Computed values

HSE06 ΔSCF on r2SCAN geometries gives a Zn atom (neighbours O at 1.90, 1.92, 1.95 and 2.33 Å; nearest metal Zn at 2.81 Å; 2.64 Å from the defect) at an O vacancy (charge +2; the missing O was bonded to 2 In and 2 Zn; nearest metals In at 2.4 Å, In at 2.5 Å, Zn at 2.6 Å, Zn at 2.6 Å and Zn at 3.4 Å) in amorphous InZnO_x (In/Zn = 1/5) (remark: not checked against measurements; a learned potential made the glass; without the cell's charged background, about 0.2 eV higher per unit of positive charge) a core-level Zn 2p binding-energy shift (relative to its element's mean in the defect-free film) of 0.42 eV.

r2SCAN ΔSCF predicts that a Zn atom (with a share of the trapped electrons; neighbours O at 1.92, 2.07 and 2.34 Å; nearest metal In at 2.53 Å; 4.04 Å from the defect) at interstitial H (charge -1; as a hydroxyl; nearest metals Zn at 2.3 Å, Zn at 2.4 Å, Ga at 2.6 Å, Zn at 2.8 Å and Ga at 3.1 Å) in amorphous phase of In-Ga-Zn-O with 1:2:1 cation stoichiometry (remark: not checked against measurements; a learned potential made the glass; metals trap two of the electrons, and in HSE06 such forms are almost never as stable as charge +1; without the cell's charged background, about 0.2 eV higher per unit of positive charge) has a core-level Zn 2p binding-energy shift (relative to its element's mean in the defect-free film) of 0.19 eV.

r2SCAN ΔSCF predicts that a Zn atom (neighbours O at 1.89, 1.94, 1.96 and 2.34 Å; nearest metal Ga at 2.89 Å) in amorphous phase of In-Ga-Zn-O with 2:3:1 cation stoichiometry (no defects, quench #3) (remark: not checked against measurements; a learned potential made the glass) has a core-level Zn 2p binding-energy shift (relative to its element's mean in the defect-free film) of -0.20 eV.

r2SCAN ΔSCF gives a Zn atom (neighbours O at 1.88, 1.93, 2.04 and 2.09 Å; nearest metal Ga at 2.93 Å; 2.67 Å from the defect) at an O vacancy (charge +2; the missing O was bonded to 2 Ga and 1 Zn; nearest metals Ga at 2.0 Å, Ga at 2.3 Å, Ga at 2.6 Å, Zn at 2.7 Å and In at 3.4 Å) in amorphous In-Ga-Zn oxide (In:Ga:Zn = 1:4:1) (remark: not checked against measurements; a learned potential made the glass; includes a lasting rearrangement of the glass; without the cell's charged background, about 0.2 eV higher per unit of positive charge) a core-level Zn 2p binding-energy shift (relative to its element's mean in the defect-free film) of 0.21 eV.

HSE06 ΔSCF on r2SCAN geometries gives a Zn atom (with a share of the trapped electrons; neighbours O at 1.96, 2.07 and 2.16 Å; nearest metal Ga at 2.42 Å; 1.78 Å from the defect) at an O vacancy with one H 2.2 Å away (charge -1; as H on metal; the missing O was bonded to 1 In, 1 Ga and 2 Zn; the metals nearest to the vacant site are Ga at 1.7 Å, Zn at 1.8 Å, Zn at 2.3 Å, In at 2.4 Å and Zn at 2.9 Å) in amorphous InGaZnO4 (cooled at 3 K/ps) (remark: not checked against measurements; a learned potential made the glass; metals trap two of the electrons, and in HSE06 such forms are almost never as stable as charge +1; without the cell's charged background, about 0.2 eV higher per unit of positive charge) a core-level Zn 2p binding-energy shift (relative to its element's mean in the defect-free film) of -0.05 eV.

HSE06 ΔSCF gives a Zn atom (bonded to 3 O at 1.88 to 1.92 Å; 5.3 Å from the defect's centre; 1.6 Å into the amorphous In3GaZn2O8 from the interface) at an In vacancy with added H (charge +1; spin moment 1 μB; 1.6 Å into the amorphous In3GaZn2O8 from the interface) in a stack of a-Al2O3 on a-In3GaZn2O8 (remark: atoms' shifts narrowly missed their lab check; one small model of the interface; the mean of any spin-split line; the passivant doesn't stay bonded at the defect) a core-level Zn 2p binding-energy shift (relative to the same atom without the defect) of 0.71 eV.

LAK ΔSCF on r2SCAN geometries predicts that a Zn atom (with a share of the trapped electrons; neighbours O at 1.89 and 1.99 Å; nearest metal Zn at 2.41 Å; 4.13 Å from the defect) at interstitial H (charge -1; as a hydroxyl; nearest metals Ga at 2.4 Å, Ga at 2.6 Å, Zn at 2.6 Å, Zn at 2.8 Å and Zn at 3.0 Å) in amorphous Ga-Zn oxide (Ga:Zn = 1:2) (remark: not checked against measurements; a learned potential made the glass; metals trap two of the electrons, and in HSE06 such forms are almost never as stable as charge +1; without the cell's charged background, about 0.2 eV higher per unit of positive charge) has a core-level Zn 2p binding-energy shift (relative to its element's mean in the defect-free film) of 0.27 eV.

LAK ΔSCF on r2SCAN geometries predicts that a Zn atom (with a share of the trapped electrons; neighbours O at 1.99, 2.13 and 2.15 Å; H at 2.20 Å; nearest metal Zn at 2.53 Å; 1.63 Å from the defect) at an O vacancy holding one H (charge -1; as H on metal; the missing O was bonded to 1 In, 1 Ga and 2 Zn; nearest metals Zn at 1.6 Å, Zn at 1.8 Å, Ga at 2.2 Å, In at 2.3 Å and Zn at 2.6 Å) in amorphous phase of In-Ga-Zn-O with 1:3:6 cation stoichiometry (remark: not checked against measurements; a learned potential made the glass; it may ionize in a larger cell; metals trap two of the electrons, and in HSE06 such forms are almost never as stable as charge +1; without the cell's charged background, about 0.2 eV higher per unit of positive charge) has a core-level Zn 2p binding-energy shift (relative to its element's mean in the defect-free film) of -0.24 eV.

r2SCAN ΔSCF predicts that the metal atom (of those within 4 Å) whose 1s level changes most at an O vacancy (charge +2) in amorphous GaZnO_x (Ga/Zn = 1/5) (remark: not checked against measurements; a learned potential made the glass; without the cell's charged background, about 0.2 eV higher per unit of positive charge; some sites include a lasting rearrangement of the glass) has a core-level Zn 2p binding-energy shift (relative to its element's mean in the defect-free film, mean over the 18 sites where it's bonded to 3 O) of 0.97 eV and a core-level Zn 2p binding-energy shift (relative to its element's mean in the defect-free film, mean over the 5 sites where it's bonded to 4 O) of 0.38 eV.

r2SCAN ΔSCF on HSE06 geometries predicts that a Zn atom (bonded to 5 O at 2.02 to 2.29 Å; 2.4 Å from the defect's centre; 0.6 Å into the amorphous In3GaZn2O8 from the interface) at an O vacancy with added H (charge +3; 1.1 Å into the amorphous In3GaZn2O8 from the interface) in a stack of amorphous HfO2 on amorphous In3GaZn2O8 (remark: atoms' shifts narrowly missed their lab check; one small model of the interface; includes a wider rearrangement of the stack; atoms move off their sites; the passivant doesn't stay bonded at the defect) has a core-level Zn 2p binding-energy shift (relative to the mean line inside the amorphous In3GaZn2O8 without the defect) of 0.93 eV.

LAK ΔSCF on r2SCAN geometries predicts that a Zn atom (neighbours O at 1.91, 1.98, 2.02 and 2.10 Å; nearest metal In at 2.91 Å; 2.51 Å from the defect) at an O vacancy (charge +2; the missing O was bonded to 1 In and 3 Zn; nearest metals Zn at 2.5 Å, In at 2.8 Å, Zn at 2.9 Å, Zn at 3.0 Å and Zn at 3.1 Å) in amorphous InZnO_x (In/Zn = 1/2) (remark: not checked against measurements; a learned potential made the glass; without the cell's charged background, about 0.2 eV higher per unit of positive charge) has a core-level Zn 2p binding-energy shift (relative to its element's mean in the defect-free film) of 0.65 eV.

HSE06 ΔSCF on r2SCAN geometries predicts that a Zn atom (neighbours O at 1.98, 2.02, 2.16 and 2.18 Å; H at 1.68 Å; nearest metal Ga at 2.75 Å; 1.68 Å from the defect) at interstitial H (charge -1; as H on metal; nearest metals Zn at 1.7 Å, Ga at 1.7 Å, Zn at 2.8 Å, Ga at 3.1 Å and Ga at 3.1 Å) in amorphous GaZnO_x (Ga/Zn = 5/1) (remark: not checked against measurements; a learned potential made the glass; usually not the lowest form at this charge; without the cell's charged background, about 0.2 eV higher per unit of positive charge) has a core-level Zn 2p binding-energy shift (relative to its element's mean in the defect-free film) of -0.15 eV.

LAK ΔSCF on r2SCAN geometries gives a Zn atom (neighbours O at 1.95, 1.95, 2.01 and 2.04 Å; nearest metal Zn at 2.78 Å; 2.17 Å from the defect) at interstitial H (charge +1; as a hydroxyl; nearest metals Zn at 2.2 Å, Zn at 2.3 Å, Zn at 2.5 Å, Zn at 2.7 Å and Zn at 2.7 Å) in amorphous In-Zn oxide (In:Zn = 1:3) (remark: not checked against measurements; a learned potential made the glass; without the cell's charged background, about 0.2 eV higher per unit of positive charge) a core-level Zn 2p binding-energy shift (relative to its element's mean in the defect-free film) of -0.10 eV.

PBEsol ΔSCF on r2SCAN geometries predicts that a substitutional Sn impurity at the Zn site (SnZn) in cubic ZnS (charge 0, atom: Zn with 4 S at 2.33 to 2.34 Å, 4.1 Å from the defect) (remark: such values missed their lab check, which had only other elements) has a core-level Zn 2p binding-energy shift (relative to the perfect crystal) of 0.04 eV.

r2SCAN ΔSCF predicts that a substitutional Si impurity at the Ga site neighboring a substitutional Zn impurity at the Ga site (SiGa–ZnGa) in CuAu-I ordered In0.5Ga0.5As (P-4m2, no. 115) (In and Ga in alternate (001) planes (the real alloy is mostly random), charge 0, atom: Zn with 4 As at 2.46 to 2.53 Å, part of the defect) (remark: such values missed their lab check, which had only other elements; one k-point can split like atoms by about 0.3 eV) has a core-level Zn 2p binding-energy shift (relative to Zn on Ga's site at charge -1) of 0.28 eV, an initial-state part of the Zn 2p shift (relative to Zn on Ga's site at charge -1) of 0.26 eV and a final-state (screening) part of the Zn 2p shift (relative to Zn on Ga's site at charge -1) of 0.02 eV.

PBEsol ΔSCF on HSE06 geometries predicts that a Zn atom (bonded to 4 O at 1.98 to 2.17 Å and 1 F at 2.19 Å; bonded to the added F; 7.0 Å into the amorphous InGaZnO4 from the other interface) at an O vacancy with added F (charge +1; 6.3 Å into the amorphous InGaZnO4 from the interface) in a stack of a-Al2O3 on a-InGaZnO4 (remark: atoms' shifts narrowly missed their lab check; one small model of the interface) has a core-level Zn 2p binding-energy shift (relative to the mean line inside the amorphous InGaZnO4 without the defect) of 0.72 eV, an initial-state part of the Zn 2p shift (relative to the mean line inside the amorphous InGaZnO4 without the defect) of 0.59 eV and a final-state (screening) part of the Zn 2p shift (relative to the mean line inside the amorphous InGaZnO4 without the defect) of 0.13 eV.

HSE06 ΔSCF predicts that a Zn atom (bonded to 3 O at 1.86 to 2.25 Å, 1 Zn at 2.59 Å and 1 Ga at 2.79 Å; 1.7 Å from the defect's centre; 0.8 Å into the amorphous InGaZnO4 from the interface) at an O vacancy (charge 0; 2.2 Å into the amorphous InGaZnO4 from the interface) in a stack of a-SiO2 on a-InGaZnO4 (remark: atoms' shifts narrowly missed their lab check; one small model of the interface) has a core-level Zn 2p binding-energy shift (relative to the same atom without the defect) of 0.39 eV.

LAK ΔSCF on r2SCAN geometries predicts that a Zn atom (with a share of the trapped electrons; neighbours O at 1.99, 2.06 and 2.12 Å; nearest metal Zn at 2.38 Å; 4.31 Å from the defect) at interstitial H (charge -1; as a hydroxyl; nearest metals Ga at 2.4 Å, Zn at 2.6 Å, Zn at 2.7 Å, Zn at 3.1 Å and Ga at 3.2 Å) in amorphous Ga-Zn oxide (Ga:Zn = 2:1) (remark: not checked against measurements; a learned potential made the glass; metals trap two of the electrons; without the cell's charged background, about 0.2 eV higher per unit of positive charge) has a core-level Zn 2p binding-energy shift (relative to its element's mean in the defect-free film) of -0.39 eV.